| compound | symmetry | functional | modulus of rigidity (G) [GPa] | modulus of elasticity in tension [GPa] | experiment |
|---|---|---|---|---|---|
| β-BBO (BaB2O4) | - | DFT (r2SCAN) | 12 | 33 | shear modulus = 11 GPa (β), Young's modulus = 30 GPa (β) |
| Zr8N5 | P-4m2, No. 115 | DFT (r2SCAN) | 86 | 224 | - |
| Y3PtAl3Ge2 | P-62m | DFT (r2SCAN) | 57 | 144 | - |
| TaSbO4 | Pnna, No. 52 | DFT (r2SCAN) | 52 | 134 | - |
| CaPd3 | Pm-3m | DFT (r2SCAN) | 36 | 97 | - |
| IrYBa2O6 | Fm-3m, No. 225 | DFT (r2SCAN) | 78 | 199 | - |
| AlInAg2Te4 | I-4, No. 82 | r²SCAN+rVV10 | 15 | 41 | - |
| CuNbO3 | C2/m | r²SCAN+U | 25 | 65 | - |